DFT results

## tetragonal La$_{2}$PdCu$_{3}$As$_{4}$ in P-4m2, No. 115, neutral Cu on the La site (CuLa), 30-atom cell, chemical potentials of the pure elements
r²SCAN results
formation energy: 4.87 eV

## tetragonal Ba$_{2}$MgPd$_{4}$Sb$_{3}$ in P-4m2, No. 115, neutral missing Pd atom (VPd) (site 1 of 3), 40-atom cell, chemical potentials of the pure elements
vdW-DF2 results
remark: doubtful: it includes the strain energy of another functional's geometry
formation energy: 0.55 eV

## tetragonal TaCu$_{4}$Zn$_{5}$ in P4/mmm, No. 123, neutral Cu on the Ta site (CuTa), 40-atom cell, chemical potentials of the pure elements
PBEsol results
formation energy: 0.64 eV

## monoclinic CdHgZn$_{2}$S$_{4}$ in Pm, No. 6, neutral Cd on the Zn site (CdZn) (site 2 of 2), 32-atom cell, chemical potentials of the pure elements
r2SCAN+SOC results
remark: doubtful: it includes the strain energy of another functional's geometry
formation energy: 0.16 eV

## rhombohedral Ca$_{3}$La$_{2}$ in R-3m, No. 166, neutral missing Ca atom (VCa) (next to 9 Ca and 3 La), supercell of 35 atoms, under calcium-rich conditions
LDA results
remark: doubtful: it includes the strain energy of another functional's geometry
formation energy: 1.35 eV

## monoclinic RhPd$_{3}$Ge$_{4}$ in Pm, No. 6, neutral Pd interstitial ($\mathrm{Pd_{i}}$), 32-atom cell, chemical potentials of the pure elements
OFR2 results
remark: doubtful: it includes the strain energy of another functional's geometry
formation energy: 0.84 eV

## Ga3Al3P5Sb in Cm, neutral Al interstitial, 36-atom cell, from the pure elements
HSE06 results
remark: doubtful: it includes the strain energy of another functional's geometry
formation energy: 3.83 eV

## Be2Zn4SSe5 in P3m1, neutral S-on-Se antisite (site 4 of 5), 48-atom cell, from the pure elements
r²SCAN results
formation energy: -0.44 eV

## HfSnS4 in P-3m1, neutral S vacancy (site 2 of 4), 36-atom cell, from the pure elements
rev-vdW-DF2 results
formation energy: 4.08 eV

## Cd3ZnSeTe3 in Pm, neutral Zn vacancy, 32-atom cell, from the pure elements
HSE06 results
remark: doubtful: it includes the strain energy of another functional's geometry
formation energy: 3.44 eV

## cubic ZrCoZnIn in F-43m, No. 216, neutral Zn on the Zr site (ZnZr), 32-atom cell, chemical potentials of the pure elements
r²SCAN results
formation energy: 1.21 eV

## orthorhombic TaW$_{3}$S$_{2}$Se$_{6}$ in Pmm2, No. 25, neutral missing Se atom (VSe) (site 1 of 3), 24-atom cell, chemical potentials of the pure elements
rVV10 results
formation energy: 2.94 eV